Calculated properties

F2 Na2 O8 Si1 U2 [No. 141] by r2SCAN → r2SCAN gap without SOC 2.52 eV
MnSeO3 [P21/c] by r2SCAN+U → me* 3.80 m₀
Tm-124 (Ba2TmCu4O8) by r2SCAN → mean Bader charge on barium atoms 1.56 e, mean Bader charge on thulium atoms 2.22 e, mean Bader charge on copper atoms 1.11 e, mean Bader charge on oxygen atoms -1.22 e
Ce3 K3 Se8 Ti1 [No. 166] by r2SCAN+rVV10 → bare plasma frequency ωpl 0.24 eV, Fermi velocity vF (rms) 0.56 ×10⁵ m/s, bulk resistivity × electron mean free path 698 ×10⁻¹⁶ Ω m², lowest free-carrier plasma energy 0.08 eV, maximum Drude plasma frequency 0.29 eV, product of resistivity and electron mean free path along the most favourable axis 492 ×10⁻¹⁶ Ω m²
cubic SrTaO3 by r2SCAN → imaginary part of the interband dielectric function at 0.5 eV 0.73, imaginary part of the interband dielectric function at 0.75 eV 0.21, imaginary part of the interband dielectric function at 1 eV 0.09, imaginary part of the interband dielectric function at 1.25 eV 0.04, imaginary part of the interband dielectric function at 1.5 eV 0.02, imaginary part of the interband dielectric function at 2 eV 0.25
Sr2MnReO6 [P21/c] by r2SCAN+U → μ_Mn 4.13 Bohr magnetons, μ_Re -0.36 Bohr magnetons
B2 O7 Zn4 [No. 5] by r2SCAN → ⟨V_Bader⟩(Zn) 11.5 Å^3, ⟨V_Bader⟩(B) 1.9 Å^3, ⟨V_Bader⟩(O) 16.5 Å^3
Ag1 S4 Sn1 Zr1 [No. 74] by r2SCAN → Sn-site Vzz -1.76 ×10²¹ V/m², tin electric field gradient (EFG) asymmetry parameter 0.48